First-principles data

formula & symmetry & method & result \\
\hline
Ag5 Ca2 Zn2 & P4/mmm & DFT-PBEsol & density of states within about 0.4 eV of the Fermi energy 0.384 states/eV per atom \\
Al1 Bi1 O3 & Pcca & DFT-PBEsol & volume 13 Å³/atom \\